Calculated properties

| formula | symmetry | case | method | remark | result |
|---|---|---|---|---|---|
| uncovered (111) face of platinum | - | C atom (in C11H10Co2O5; bonded to O and Co; C-O 1.14 Å, C-Co 1.72 Å) of the adsorbed product of the step CCTBA → CO* + C11H10Co2O5* (CCTBA dissociates at its Co-C bond), coverage = 0.94/nm2 | RPBE ΔSCF on r²SCAN+rVV10 geometries | its lab check passed, but had no case like this; the program warned about the relaxation's electronic state; the product may have lower forms | core-level C 1s binding energy (from the Fermi level, calibrated to one measured line) 285.98 eV |
| surface of dried amorphous SiO2, with exposed Si atoms under strain and 1.4 free OH per square nanometre | - | Si atom (in C2H8NSi; bonded to 2 H and N, and to O of the surface) of reacted SiH3(NMe2) (split into C2H8NSi (on O) and H (on Si)), coverage = 0.69/nm2 | HSE06 ΔSCF on r²SCAN+rVV10 geometries | its lab check passed, but had no case like this; one small patch, and a learned potential made the glass; the surface is metastable, as it has a lower form; other products may be lower | core-level Si 2p3/2 binding energy (from the vacuum level of the adsorbate-free surface, calibrated to one measured line) 107.34 eV; core-level Si 2p3/2 binding-energy shift (relative to the substrate's own line) -1.51 eV |
| amorphous 3:1:1 indium-gallium-zinc oxide | - | O atom (of a hydroxyl; neighbours Zn at 2.05 Å (which has 5 O), In at 2.21 Å (5 O), In at 2.50 Å (7 O); H at 0.979 Å; 0.98 Å from the defect) at interstitial H (charge -1; as a hydroxyl; nearest metals Zn at 2.6 Å, In at 2.9 Å, In at 2.9 Å, Ga at 3.0 Å and In at 3.1 Å) | r²SCAN | such values missed their lab check; a learned potential made the glass; it may ionize in a larger cell; metals trap two of the electrons, and in HSE06 such forms are almost never as stable as charge +1 | quadrupole coupling C_Q of ¹⁷O -5.49 MHz; field-gradient asymmetry η 0.40 |
| bixbyite In2O3 | Ia-3 | Zn on In's site next to interstitial F, charge -1, spin 1/2, on the In site with 6 O at a mean 2.18 Å, about C1 symmetry, nucleus: Zn with 6 O at 2.01 to 2.28 Å, part of the defect, 2.01 Å from the atom with the most spin | DD-PBE0 on HSE06 geometries | the isotropic part lacks core polarization | isotropic ⁶⁷Zn hyperfine coupling a -17.6 MHz; axial ⁶⁷Zn hyperfine coupling b (A∥ = a + 2b) 0.99 MHz |
| alpha-Al2O3 | R-3c | Hf on Al's site next to La on Al's site, charge +2, spin 1/2, about C1 symmetry, nucleus: Hf with 6 O at 1.99 to 2.08 Å, part of the defect, 5.39 Å from the atom with the most spin | DD-PBE0 on HSE06 geometries | the isotropic part lacks core polarization | isotropic ¹⁷⁷Hf hyperfine coupling a -0.22 MHz; axial ¹⁷⁷Hf hyperfine coupling b (A∥ = a + 2b) 0.02 MHz |
| gas-phase reaction of IrCl(CO)2 with CH3OH giving the oxidative-addition product IrH(CH3O)Cl(CO)2 | - | - | r²SCAN-D4//ωB97X-D3(BJ) | the same calculation in ωB97M-V missed its lab check on transition metals' reaction enthalpies | reaction enthalpy at 298 K -49.5 kJ/mol |
| the aqueous cleavage of the Si-Si bond of SiH2(NH2)-SiH3 (a cluster model of silicon-rich nitride) by water | - | 3 further explicit waters, in pure water, an alternative to the lowest path found, associative path | ωB97M-V/C-PCM//B3LYP-D4 | this method missed its lab check | Gibbs energy barrier at 25 °C (largest rise from the reactants or any minimum reached first) 77.1 kJ/mol |
| rock-salt NbC | Fm-3m | - | RPBE + Boltzmann transport | the same calculation in r2SCAN missed its lab check | phonon-limited resistivity at 295 K 22.5 μΩ cm; phonon-limited resistivity at 373 K 29.6 μΩ cm |
| the gas-phase ion-pair formation e⁻ + BMe2(dmp) → BMe2⁻ + dmp⁺ (rearranged) + e⁻ | - | dmp: 3-dimethylaminopropyl | r²SCAN-D4//ωB97X-D3(BJ) | not checked against measurements | thermochemical threshold energy at 0 K 9.76 eV |
| monoclinic hafnium dioxide | P21/c, #14 | (Nb_{Hf} + Mg_{Hf}) complex, lowest formation energy configuration for each q | r²SCAN | its two charges lie on unlike sites or axes; not checked against measurements | transition level above valence band (-1/-2) 3.65 eV; pressure coefficient of the transition level's height above the valence band (-1/-2) 29 meV/GPa; pressure coefficient of the transition level's depth below the conduction band (-1/-2) -23 meV/GPa |
| amorphous In-Ga oxide (In:Ga = 1:5) | - | Ga atom (with a share of the trapped electrons; neighbours O at 1.88, 1.88 and 1.93 Å; nearest metal Ga at 2.47 Å; 1.5 Å from the defect) at an O vacancy with one H 2.8 Å away (charge -1; as H on metal; the missing O was bonded to 3 Ga; the metals nearest to the vacant site are Ga at 1.5 Å, Ga at 1.7 Å, Ga at 2.2 Å, Ga at 3.2 Å and Ga at 3.3 Å) | LAK ΔSCF on r²SCAN geometries | not checked against measurements; a learned potential made the glass; metals trap two of the electrons, and in HSE06 such forms are almost never as stable as charge +1; without the cell's charged background, about 0.2 eV higher per unit of positive charge | core-level Ga 2p binding-energy shift (relative to its element's mean in the defect-free film) -0.54 eV |
| amorphous InGaZnO4 | - | reaction Ga-O + HBr → Ga-Br + H-O of one molecule with one Ga-O bond, at one 1.84 Å bond picked as typical, with the attacked Ga bonded to 4 O, and the leaving O to 2 Ga and 1 Zn at angles of 115° and 122° to the bond | PBE0-D3(BJ) on r²SCAN+rVV10 geometries | the same calculation in r2SCAN+rVV10 missed its lab check on reaction energies; a learned potential made the glass; other bonds change too; the search is unsure in glasses with a metal; the molecule splits at another bond first; the attacked bond doesn't fully break | reaction energy (from the free gas and the empty glass, negative if favourable) 1.53 eV |